DFT results

1. K_W substitutional defect in amorphous WN, avg. over sites: r²SCAN (remark: not checked against measurements; a learned potential made the glass) substitution energy with bulk K and bulk W as reference states 2.18 eV
2. Mo in place of one Ta atom 1.2 Å below the Si-terminated TaSi2(10-12) surface: BEEF-vdW on rescaled rev-vdW-DF2 geometries (remark: the same calculation in rev-vdW-DF2 missed its lab check on pure metals) substitution energy of Mo for Ta relative to bulk Mo and bulk Ta 0.09 eV, E_seg (vs. equivalent site 4.2 Å deep, negative when this site is preferred) -0.06 eV
3. one Sn atom filling a monovacancy 1.8 Å beneath the Ir(100) surface: r2SCAN+rVV10 on rescaled rev-vdW-DF2 geometries (remark: the same calculation in rev-vdW-DF2 missed its lab check on pure metals; the real surface reconstructs, unlike this one) substitutional energy of Sn at the Ir site (reference states: crystalline α-Sn and Ir) 0.54 eV, E_seg (vs. equivalent site 3.8 Å deep, negative when this site is preferred) 0.01 eV
4. Pt in place of one Si atom 4.5 Å below the Si-terminated hexagonal MoSi2(10-11) surface: RPBE on rescaled rev-vdW-DF2 geometries (remark: the same calculation in rev-vdW-DF2 missed its lab check on pure metals) substitution energy of Pt for Si relative to bulk Pt and bulk Si 1.26 eV